AgCuI2 (P21/m), atomically thin sheet, 2L by HSEsol -> ionization energy 5.9 eV
KYS2 (R-3m), (11-20) slab, 4.1 Å thick film by r2SCAN+D3(BJ) -> ionization energy 5.6 eV
germanium diselenide (I-42d), (110) slab, 15.0 Å thick film by DFT-LDA -> ionization energy 6.3 eV
ordered AlTe0.5Se0.25S0.25, atomically thin sheet by HSE06@PBE (remark: doubtful) -> ionization energy 5.5 eV
tin monoxide (Pmn21), atomically thin sheet, 1-layer by rev-vdW-DF2 -> ionization energy 5.6 eV [experimental value: SnO (P4/nmm): ionisation energy 4.65 eV (film, p-type, measured in air, photoelectron spectroscopy in air)]
vacancy-ordered double perovskite cesium hexabromostannate, (111) slab, 18.7 Å thick film by GGA-PBEsol -> ionization energy 6.2 eV
ordered Mg0.5Cd0.5Cl2 (C2/m), atomically thin sheet, 1-layer by r²SCAN -> ionization energy 8.3 eV
Nb2AsP (Imm2), (010) surface, 3.4 Å film by revPBE -> ionization energy 4.7 eV
ordered Ga0.5Al0.5As0.5Sb0.5 (P3m1), (11-20) slab, 8.4 Å thick film by rSCAN -> ionization energy 5.3 eV
HgInAlO4 (R3m), (11-20) slab, 6.7 Å thick film by GGA-PBE -> ionization energy 6.1 eV
CdHgZnTe3 (Imm2), (010) slab, 11.4 Å thick film by GGA-PBE -> ionization energy 5.1 eV
diamond-cubic Ge (Fd-3m), (001) surface, 8.5 Å film, hydrogen-capped by GGA-PBEsol -> ionization energy 4.8 eV